Simulation summary

| formula | space group | system | functional | remark | result |
|---|---|---|---|---|---|
| gas-phase DEA reaction e⁻ + NS → N + S⁻ | - | - | ωB97M-V//ωB97X-D3(BJ) | not checked against measurements | thermochemical threshold Eth(0 K) 2.76 eV |
| gas-phase dissociative electron attachment e⁻ + ZrCl3(OtBu) → ZrCl2(OtBu)⁻ + Cl | - | - | ωB97M-V//ωB97X-D3(BJ) | not checked against measurements | thermochemical threshold Eth(0 K) 4.06 eV |
| amorphous Al2O3 surface with 7.2 OH nm⁻² | - | etch step *Al + *OH + HF(g) + NH3(g) → *Al-F + H2O(g) + NH3(g) (HF turning OH into H2O, with NH3 as the proton's relay), periodic surface cell, 1.11 nm² in area | transition-state theory on rev-vdW-DF2//r²SCAN+rVV10 | not checked against measurements; a barrierless path may exist; one patch of a glass that a learned potential made; the products lie above the transition state; the surface is metastable, as it has a lower form | common logarithm of the elementary-step rate constant in s⁻¹ at 25 °C, referenced to the adsorbed state 7.2; common logarithm of the elementary-step rate constant in s⁻¹ at 250 °C, referenced to the adsorbed state 9.5; common logarithm of the elementary-step rate constant in s⁻¹ at 600 °C, referenced to the adsorbed state 10.7 |
| zirconium at the coincidence interface joining Cu(111) to bcc Ta(110) | - | Cu-site substitution 3.2 Å from the interfacial plane, one impurity atom per 0.78 nm², supercell of 14:10 surface unit cells, 10.2° in-plane rotation, 3.1% and -2.7% strain applied to Ta | DFT (r2SCAN) | not checked against measurements; an idealized interface, with no sites tried inside the Ta | energy of the segregated solute minus that of the solute on a substitutional site in bulk Cu -0.42 eV |
| a shorted capacitor of tetragonal (P4mm) KNbO3 (001) between SrO-ended SrIrO3(001) electrodes | - | 17 cation planes thick, ending in NbO2, cubic perovskite SrIrO3 strained to fit the film, abrupt single-domain model, at the interface that the polarization points away from | r²SCAN+rVV10 | not checked against measurements | distance along the interface normal from the film's last cations to the 1st electrode layer 2.07 Å; electrode rumpling (first atomic layer) 0.14 Å; electrode Bader charge (half nearest the interface) 0.03 e/nm²; mean Bader charge q_Bader of the film's outermost O -1.29 e; height of the film's outermost O atom relative to its last cation plane 0.12 Å |
| gas-phase dissociation WPhF5⁻ → WF5⁻ + Ph | - | - | ωB97M-V//ωB97X-D3(BJ) | not checked against measurements | fragmentation energy at 0 K 3.28 eV |
| clean amorphous InGaZnO4 surface | - | surface Zn atom (bonded to 3 O, and to C of the adsorbate; 1.0 Å below the adsorbate-free surface's top heavy atom) beside intact adsorbed AlEt3, 0.86 nm⁻² coverage | r²SCAN+rVV10 | one small patch, and a learned potential made the glass; at best metastable, as a reacted form is lower | smallest bond length d(Zn–O) 1.86 Å; longest Zn–O bond length 2.11 Å; interatomic distance of the Zn-C bond (substrate to adsorbate) 2.09 Å |
| gaseous SnOCl2 | - | name: dichlorooxotin | ωB97M-V//ωB97X-D3(BJ) | - | cation relaxation energy (E_relaxed − E_neutral geometry) -0.45 eV; energy change of the anion on relaxation from the neutral geometry -1.41 eV |
| polar orthorhombic (Pca21) Hf0.5Zr0.5O2 with Lu on 6.25% of the cation sites and Ta on 6.25% of the cation sites | - | stress-free, one quasi-random Hf14Zr14Lu2Ta2O64 cell | hybrid DFT (HSE06) | not checked against measurements | Hill-averaged bulk modulus 210 GPa; shear modulus G (VRH) 111 GPa |
| Y-for-Al substitution at the (10-10) 180° domain wall of wurtzite-structure AlN | - | zigzag IDB* under +2% biaxial strain normal to the polar axis, one defect in charge state 0 per 93 Å² of boundary | PBEsol on r²SCAN+rVV10 geometries | not checked against measurements | E_bind (defect–wall, positive when attractive) 0.157 eV; absolute difference in defect energy between the two domains 0.000 eV |
| solid Nb(C2H6Se)Cl5 (C2H6Se has SMILES C[Se]C) | - | molecular crystal, space group Cmc21, 2 formula units per primitive cell | rev-vdW-DF2 | this method missed its lab check on differences between like compounds | ZPE correction to the sublimation energy -1.8 kJ/mol |
| N on O's site in amorphous Ga2O3 | - | at an O site originally bonded to Ga at 1.90 Å, Ga at 1.90 Å, Ga at 1.98 Å, Fermi level at the conduction band minimum, against ½N2 and ½O2 | DD-PBE0 | a learned potential made the glass; not checked against measurements, and a related check on crystals missed; one site in one model | ΔEf (charge +1) 7.43 eV; ΔEf (charge -1) 2.50 eV |
| clean (100) facet of Cu | - | HfCl4 adsorbed on a full inhibitor layer of (dimethylamino)trimethylsilane (bound by SiMe3(NMe2) → SiC5H14N* + ½ H2; 2.0 per nm²), less one molecule per cell,, 1.01 nm² of surface per supercell | transition-state theory on optB88-vdW//r²SCAN+rVV10 | not checked against measurements; with estimated vibrations | activation energy of non-dissociative desorption at 250 °C (Arrhenius) 1.42 eV; log10 of the molecular desorption rate constant in s⁻¹ at 150 °C -0.3; log10 of the molecular desorption rate constant in s⁻¹ at 250 °C 3.0; log10 of the molecular desorption rate constant in s⁻¹ at 350 °C 5.2 |
| amorphous indium gallium oxide with an atomic In:Ga ratio of 2:1 | - | O atom (bonded to 3 In and 1 Ga; 3.27 Å from the defect) at interstitial H (charge -1; as H on metal; nearest metals In at 1.8 Å, In at 2.2 Å, Ga at 2.3 Å, In at 2.6 Å and Ga at 3.5 Å) | LAK on r²SCAN geometries | such values missed their lab check; a learned potential made the glass; usually not the lowest form at this charge | ¹⁷O quadrupolar coupling constant C_Q 2.10 MHz |
| gaseous SiI4 | - | name: silicon tetraiodide | B2GP-PLYP-D3(BJ)//ωB97X-D3(BJ) | - | vertical ionization energy 9.27 eV |
| bare Mo(110) | - | O atom (in C4O4W; bonded to C and W) of the adsorbed product of the step W(CO)5* → W(CO)4* + CO* (earlier: W(CO)6 dissociates at its bond to CO), coverage 0.89 per nm² | r²SCAN ΔSCF on r²SCAN+rVV10 geometries | its lab check passed, but had no case like this; the product may have lower forms | binding energy Eb of the oxygen 1s level with respect to the Fermi energy after calibration to one experimental line 531.05 eV |
| SiI2 adsorbed on the Si-terminated C54-TiSi2(111) surface precovered with 17.6 Si atoms/nm² | - | slab area 1.36 × 10⁻¹⁴ cm² per cell | optB88-vdW//rev-vdW-DF2 | the same calculation in rev-vdW-DF2 missed its lab check on clean surfaces; the surface itself rearranges; the layer rearranges into a lower form than its reference; the layer has a lower arrangement that the search missed; the search may have missed a lower arrangement of the layer | adsorption energy E_ads (negative = bound) -3.33 eV |
| gas-phase dissociation SbEtCl2 → SbEtCl + Cl | - | - | CCSD(T)//ωB97X-D3(BJ) | not checked against measurements | BDE at 0 K 3.46 eV |
| polar orthorhombic (space group No. 29) Hf0.5Zr0.5O2 co-substituted with La (6.25% of cation sites) and Ce (3.12% of cation sites) plus compensating O-site vacancies (1.56% of O sites) | - | fully relaxed Zr15Hf14La2CeO63 supercell, one special quasi-random structure | r²SCAN+rVV10 | - | average Born effective charge of La 4.30 e; average Born effective charge of Hf 5.25 e; average Born effective charge of Zr 5.33 e; average Born effective charge of Ce 5.45 e; average Born effective charge of O -2.66 e |
| a-WO3 with 4.1 OH/nm² (W native oxide model) | - | MoF6 adsorbed, 1.46 nm² of surface per supercell | transition-state theory on r²SCAN+rVV10 | not checked against measurements; one patch of a glass that a learned potential made | activation energy of non-dissociative desorption at 250 °C (Arrhenius) 0.41 eV; log10 of the frequency factor for molecular desorption in s⁻¹ at 250 °C 15.2; log10 of the molecular desorption rate constant in s⁻¹ at 150 °C 10.3; log10 of the molecular desorption rate constant in s⁻¹ at 250 °C 11.3; log10 of the molecular desorption rate constant in s⁻¹ at 350 °C 11.9; log10 of the molecular desorption rate constant in s⁻¹ at 450 °C 12.3 |
| amorphous In-Ga-Zn oxide (In:Ga:Zn = 2:1:2) | - | O atom (bonded to 2 In and 2 Zn; to 2 In and 1 Zn without the defect; 3.02 Å from the defect) at interstitial H (charge +1; as a hydroxyl; nearest metals Zn at 2.5 Å, Zn at 2.5 Å, Zn at 2.5 Å, In at 2.6 Å and In at 2.7 Å) | DFT (r2SCAN) | not checked against measurements; a learned potential made the glass; the structure isn't a minimum in HSE06; without the cell's charged background, about 0.2 eV higher per unit of positive charge; with the core hole its sign may differ | initial-state O 1s binding energy relative to the average for oxygen in the defect-free film 0.03 eV; initial-state ΔBE(O 1s) vs. the same atom without the defect 0.58 eV |
| the reaction SiCl3N(C(CH3)(NCH3))(CH3)* → SiCl2N(C(CH3)(NCH3))(CH3)* + Cl* on Si-terminated MnP-type RhSi(011) (axes b < a < c) | - | - | rev-vdW-DF2 | not checked against measurements; a lower, chelated state may have been missed | energy of reaction with all species adsorbed separately -1.75 eV |
| Ru(0001) + adatom | - | added Ru atom (originally bonded to 3 Ru) carrying 2 HCOO, periodic surface cell, 1.57 nm² in area | r²SCAN+rVV10 | its electronic state is in doubt | Bader atomic charge of Ru 0.51 e; total Bader charge of the ligands -1.22 e; outward displacement of the Ru atom -0.01 Å; shortest bond length between the Ru atom and the surface 2.32 Å; residual coordination number of the Ru atom to the surface 4 |
| rutile GeO2 | P42/mnm, tetragonal | F–vacancy complex (FO–VGe), charge -2, spin 1/2, about Cs symmetry, nucleus: Ge with 6 O at 1.86 to 1.91 Å, 1.91 Å from the atom with the most spin | hybrid DFT (HSE06) | - | CQ(⁷³Ge) 13.9 MHz; quadrupole asymmetry parameter 0.34; Voronoi spin population of the atom -0.008 electrons; site-projected net spin of s character (PAW sphere) -0.004 electrons; p-orbital spin population in the atom's PAW sphere -0.009 electrons; d contribution to the site's PAW-sphere spin magnetisation -0.001 electrons |
| orthorhombic Ir2Si | Pnma, orthorhombic | r²SCAN meta-GGA geometry, axes labelled c, a, b from longest to shortest | DFT (r2SCAN) | - | Fermi velocity averaged over the Fermi surface 3.73 ×10⁵ m/s |
| 4H-SiC | P63mc, hexagonal | vacancy-mediated S diffusion on the Si sublattice, path: the lowest for long-range travel within one plane, charge -2 | hybrid DFT (HSE06) | a rival form or path lies close; not checked against measurements | ΔVm (> 0 if the migration barrier rises under compression) 0.9 Å3; ∂Em/∂ε_biax in the (001) plane, tensile strain positive -55 meV/%; minimum strain derivative of the migration barrier over orientations, uniaxial stress along [100] (tensile strain positive) -78 meV/%; (∂Em/∂ε)_max over orientations, uniaxial stress along [100], tension positive 63 meV/% |
| P–F bond cleavage in [PH(O)2-F]⁻ by OH⁻ in aqueous solution | - | extra explicit H2O: 3, etchant: 1 mol/L, pathway: direct, no adduct | LC-ωPBE-D3(BJ)/SMD//B3LYP-D4 | this method missed its lab check; the change with temperature is unreliable; continuum solvation is poor at so high a charge | per-bond log10 TST rate (rate in s⁻¹) for 1 M etchant at T = 80 °C -1.4 |
| Mo2N(001) slab (β phase, Mo/N termination) with CH3NCH2 adsorbed | - | - | r²SCAN+rVV10//rev-vdW-DF2 | the same calculation in rev-vdW-DF2 missed its lab check | adsorption energy E_ads (negative = bound) -2.68 eV; ΔEf (vs. CH4(g), NH3(g), H2(g)) 0.81 eV |
| 6-atom Ir cluster on TiN(111) capped by 1 ML O occupying the N sites of the following layer | - | lowest-energy 3D or upright configuration | r²SCAN+rVV10 | an idealized termination | smallest Ir-Ir separation within the cluster 2.36 Å; shortest distance to a surface O atom 2.04 Å; Q_Bader of the cluster 1.25 e; sum of the Hirshfeld spin moments of the cluster atoms 5.6 Bohr magnetons; binding energy of the cluster to the surface, relative to the free cluster in the same frozen geometry (positive if bound) 4.08 eV |
| B1-phase AlN with Mg occupying 16.7% and Ti occupying 16.7% of cation sites | - | fully relaxed Al32Mg8Ti8N48 supercell, one special quasi-random structure | r²SCAN+rVV10 | - | ECN(N) 5.9; d_mean(N), bond length 2.053 Å |
| *Al(CH3CH(CH2)CH3)3I → *Al(CH3CH(CH2)CH3)3 + *I on γ-TiAl(110) (Al-terminated) | - | - | RPBE//rev-vdW-DF2 | this method puts whole depositions too far uphill | energy of reaction with all species adsorbed separately 0.31 eV |
| gas-phase reaction BiCl2Br → BiCl2 + Br | - | - | a collision-limit estimate on PBE0-D3(BJ) | not checked against measurements | log10 of an upper bound on the high-pressure rate constant in s⁻¹ at 200 °C -11.5; log10 of an upper bound on the high-pressure rate constant in s⁻¹ at 300 °C -6.6; log10 of an upper bound on the high-pressure rate constant in s⁻¹ at 400 °C -3.2 |